With B3LYP-D4/C-PCM with no outer waters, we obtain for [Mn(C2H4NO2)(H2O)4]+ (solvent: water) (octahedral, sextet, ligand bound by 1 amine N and 1 carboxyl O; ligand, in any protonation state: glycinate) a bond length from Mn to the ligand's carboxyl O of 2.137 Å, a bond length from Mn to the ligand's amine N of 2.246 Å, a shortest bond length from Mn to water of 2.230 Å and a longest bond length from Mn to water of 2.251 Å.